r²SCAN predicts that In2Ni9V (P4/mmm) has a site-projected magnetic moment of V of -0.11 μ_B.
r²SCAN predicts that HfMgSc6 (P4/mmm) has a site-projected magnetic moment of Hf of 0.08 μ_B.
r2SCAN+rVV10 gives Na3Ce2ThTe6 (C2/m) a site-projected magnetic moment of Ce of 1.17 μ_B and a site-projected magnetic moment of Th of 0.07 μ_B.
r²SCAN gives Cr2Si2Yb (I4/mmm) a site-projected magnetic moment of Yb of 0.36 μ_B.
r2SCAN+U predicts that Li2AgPuCl6 (R3) has a site-projected magnetic moment of Pu of 4.71 μ_B.
r²SCAN predicts that Co6La12Zn (Im-3) has a site-projected magnetic moment of Zn of 0.05 μ_B.
r2SCAN+rVV10 gives Ag3Cl8Tc (C222) a site-projected magnetic moment of Tc of 1.96 μ_B.
r2SCAN+U predicts that KU(BO3)2 (R-3) has a site-projected magnetic moment of U of 0.91 μ_B.
r²SCAN gives CNaNpO5 (Pmn2_1) a site-projected magnetic moment of Np of 1.56 μ_B.
r²SCAN predicts that Be3EuO4 (P-62c) has a site-projected magnetic moment of Eu of 6.77 μ_B.
r2SCAN+rVV10 gives C10H13CuN3O7 (P-1) a site-projected magnetic moment of Cu of 0.68 μ_B.
r²SCAN gives monoclinic potassium gadolinium tungstate a site-projected magnetic moment of Gd of 6.88 μ_B.
r²SCAN gives La2Ni (C2/m) a site-projected magnetic moment of Ni of 0.08 μ_B.
r²SCAN predicts that Co2Ni3Pt (R-3m) has a site-projected magnetic moment of Ni of 0.83 μ_B and a site-projected magnetic moment of Pt of 0.35 μ_B.
r²SCAN gives EuH2 (Pnma) a site-projected magnetic moment of Eu of 6.60 μ_B.
r²SCAN gives B6Fe22W (F-43m) a site-projected magnetic moment of W of -0.61 μ_B and a site-projected magnetic moment of B of -0.21 μ_B.
r²SCAN predicts that Al2Co2MnPt2Ti (P-4m2) has a site-projected magnetic moment of Ti of -0.09 μ_B, a site-projected magnetic moment of Mn of 3.77 μ_B, a site-projected magnetic moment of Co of 1.58 μ_B and a site-projected magnetic moment of Pt of 0.22 μ_B.
r²SCAN predicts that Mn2Pd9Rh (P4/mmm) has a site-projected magnetic moment of Mn of 4.19 μ_B and a site-projected magnetic moment of Rh of 1.18 μ_B.
r2SCAN+U predicts that Ni2O6Te (P4_2/mnm) has a site-projected magnetic moment of Ni of 1.20 μ_B.
r²SCAN predicts that As2CuMn2O2Sr2 (I-4m2) has a site-projected magnetic moment of As of 0.06 μ_B and a site-projected magnetic moment of O of 0.05 μ_B.
r²SCAN gives Ni4Ta (I4/m) a site-projected magnetic moment of Ni of 0.09 μ_B.
r²SCAN predicts that NiPd2Pt (P4mm) has a site-projected magnetic moment of Ni of 1.11 μ_B and a site-projected magnetic moment of Pt of 0.39 μ_B.
r²SCAN gives O1-lithium titanium disulfide a site-projected magnetic moment of Ti of 0.67 μ_B.
r²SCAN predicts that B4Co11Lu3 (P6/mmm) has a site-projected magnetic moment of B of -0.03 μ_B.
r2SCAN+U predicts that Br6NpSnTl (P-31c) has a site-projected magnetic moment of Np of 3.78 μ_B.
r2SCAN+U+rVV10 predicts that Br8Cs3Mn2 (R-3m) has a site-projected magnetic moment of Mn of 4.24 μ_B.
r²SCAN predicts that Fe2IrNi8 (C2/m) has a site-projected magnetic moment of Fe of 3.12 μ_B and a site-projected magnetic moment of Ir of 0.60 μ_B.
r²SCAN gives AlMnNiPt (F-43m) a site-projected magnetic moment of Mn of 3.86 μ_B, a site-projected magnetic moment of Ni of 0.60 μ_B and a site-projected magnetic moment of Pt of 0.27 μ_B.
r2SCAN+U+rVV10 gives RbScVCl6 (P-31c) a site-projected magnetic moment of V of 2.49 μ_B.
r²SCAN gives PaS6Sr2V (P2_1/c) a site-projected magnetic moment of Pa of 0.08 μ_B and a site-projected magnetic moment of V of 1.70 μ_B.
r²SCAN gives CeCu4EuSi4 (P4/mmm) a site-projected magnetic moment of Ce of -0.75 μ_B and a site-projected magnetic moment of Eu of 6.66 μ_B.
r²SCAN predicts that AcNpO2P (Cmcm) has a site-projected magnetic moment of Np of 2.41 μ_B, a site-projected magnetic moment of P of -0.08 μ_B and a site-projected magnetic moment of O of -0.06 μ_B.